First-principles data

crystal  system  functional  remark  result
fragmentation of surface-bound Ru(acac)(CO)2 into Ru(CO)2 and acac adsorbates on ruthenium (10-15)  acac: acetylacetonate  RPBE//rev-vdW-DF2  the barrier may be too low, as DFT didn't follow the whole path  activation barrier relative to the adsorbed reactant 0.22 eV
AlH(CH3)* → AlH* + CH3* on Al-terminated NiAl(100)  -  r2SCAN+rVV10//rev-vdW-DF2  the same calculation in rev-vdW-DF2 missed its lab check  activation barrier relative to the adsorbed reactant 0.81 eV
reaction Al(N(CH3)2)3F* → Al(N(CH3)2)3* + F* on Al-terminated D023-ZrAl3(110)  -  rev-vdW-DF2  this method missed its lab check  activation barrier relative to the adsorbed reactant 0.54 eV
reaction Rh(acac)(cod)* → Rh(cyclo[CCH2CH2CHCHCH2CH2CH])(acac)* + H* on Rh(211) precovered with 7.9 NH per nm²  1.78 nm² cell, acac: acetylacetonate, cod: 1,5-cyclooctadiene  r2SCAN+rVV10//rev-vdW-DF2  the same calculation in rev-vdW-DF2 missed its lab check on clean surfaces' barriers; the surface itself rearranges; the layer rearranges into a higher form than its reference, and a lower one may exist; the slab's lower magnetic state isn't used  activation barrier relative to the adsorbed reactant 1.09 eV
reaction Ni(tmeda)Cl2* → Ni(CH3N(CH2)CH2CH2N(CH3)CH3)Cl2* + H* on Ni/Si-terminated NiSi(111) precovered with 5.2 Cl per nm²  1.54 nm² cell, tmeda: tetramethylethylenediamine  RPBE//rev-vdW-DF2  the layer rearranges into a higher form than its reference, and a lower one may exist; the search may have missed a lower arrangement of the layer; may be bound too weakly, as this method favours another spin; the reactant is unbound in this method, so this means little  activation barrier relative to the adsorbed reactant 2.34 eV
the reaction Nb(CH3)3Cl2* → Nb(CH3)3Cl* + Cl* on Si-terminated NbSi2(10-12) precovered with 9.8 H per nm²  1.53 nm² cell  r2SCAN+rVV10//rev-vdW-DF2  the same calculation in rev-vdW-DF2 missed its lab check on clean surfaces' barriers; the layer rearranges into a higher form than its reference, and a lower one may exist; the saddle has no imaginary mode on a rigid slab; the surface itself rearranges  activation barrier relative to the adsorbed reactant 0.44 eV
the reaction HCOOH* → CHOH* + O* on Mo(110) precovered with 1.1 PhMe per nm²  1.75 nm² cell  r2SCAN+rVV10//rev-vdW-DF2  the same calculation in rev-vdW-DF2 missed its lab check on clean surfaces' barriers  activation barrier relative to the adsorbed reactant 0.50 eV; E_TS − E(separately adsorbed products) 1.62 eV
dissociation AlH2(Me-amd)* → AlH2* + Me-amd* on the Co(0001) surface  Me-amd: N,N'-dimethylacetamidinate  r2SCAN+rVV10//rev-vdW-DF2  the same calculation in rev-vdW-DF2 missed its lab check; its magnetic state may differ from rev-vdW-DF2's; only an estimate, as no saddle converged; a reactant or product has no intact minimum; further bonds break past the saddle  activation barrier relative to the adsorbed reactant 1.47 eV; transition-state energy referenced to the vapor-phase reactant -1.00 eV